r²SCAN+rVV10 predicts that AlMe3 adsorbed on bare Si0.5Ge0.5(100), with buckled dimers (p(2×2)) (coverage 0.82 per nm², reacted: split into AlC2H6 (on Ge and Si) and CH3 (on Si), 1 Al-C bond opened) (remark: this method missed its lab check; one random arrangement of the alloy) has a reactive adsorption energy (against half a free Al2Me6 molecule) of -1.90 eV. HSE06-D3//r²SCAN+rVV10 predicts that AlMe3 adsorbed on bare Si(100), with buckled dimers (p(2×2)) (coverage 0.85 per nm², reacted: split into AlC2H6 (on Si) and CH3 (on Si), 1 Al-C bond opened) (remark: the same calculation in r2SCAN+rVV10 missed its lab check) has a reactive adsorption energy (against half a free Al2Me6 molecule) of -2.36 eV. HSE06-D3//r²SCAN+rVV10 predicts that AlMe2Cl adsorbed on bare β-Si3N4(10-10) (coverage 0.76 per nm², reacted: split into AlCH3 (on N), CH3 (on Si) and Cl (on Si), 1 Al-C and 1 Al-Cl bonds opened) (remark: not checked against measurements) has a reactive adsorption energy (against half a free [AlMe2Cl]2 molecule) of -7.01 eV.